Simulation summary

HfSiAs(001) (space group P4/nmm), slab: large
functional: the study of adsorption in BEEF-vdW (on RPBE's structures)
spread of the adsorption energy of H over BEEF-vdW's ensemble: 0.08 eV

Li$_3$B$_8$N$_8$ (space group C2/m)
functional: r²SCAN+rVV10
magnetic moment: 0.00 μB/atom

Be$_{11}$Al$_2$Si$_{11}$P$_{24}$ (space group P1)
functional: LAK
formation energy: -0.47 eV/atom

Ca2MnPtSi2O10 (space group P2/c)
functional: r²SCAN
largest atomic moment: 2.41 μB
magnetisation: 0.00 T
lead of parallel spins over the best other order: -36 meV per magnetic atom

ω-phase FeCu$_2$Al$_7$(110), non-spin-polarized
functional: r²SCAN
work function: 4.00 eV

OsIrSiP7 (space group P21)
functional: r²SCAN
formation energy: -0.52 eV/atom

MoO$_3$ (space group R3c)
functional: r²SCAN+U
bulk modulus: 38 GPa

Pb$_2$Mn$_3$O$_8$ (space group C2/m)
functional: r²SCAN+U
calculated band gap: 1.47 eV

KTlHg$_2$S$_4$ (space group I222)
functional: r²SCAN+rVV10
bulk modulus: 25 GPa

VO2F (space group Cmcm)
functional: r²SCAN+rVV10
formation energy: -2.63 eV/atom

Ni6CdSnN2 (space group Fm-3m)
functional: r²SCAN
magnetic moment: 0.00 μB/atom

ordered Cd$_{0.8}$Zn$_{0.2}$O (space group Cmc2$_1$)
functional: r²SCAN+rVV10
density: 7.78 g/cm³
energy above competing phases: 44 meV/atom
cohesive energy: 3.46 eV/atom

CuZn$_2$NiS$_4$(111) (space group I$\bar{4}$2m)
functional: r²SCAN
surface energy: 0.67 J/m2

Ni16Pt15AuGe7Si24B (space group P1), (01-1) surface, no spin
functional: r²SCAN
surface energy: 1.33 J/m2

Li8ThO6 (space group R-3)
functional: r²SCAN
volume: 10.2 Å³/atom

MgAl$_2$GeAs$_4$ (space group I$\bar{4}$2m)
functional: r²SCAN
bulk modulus: 68 GPa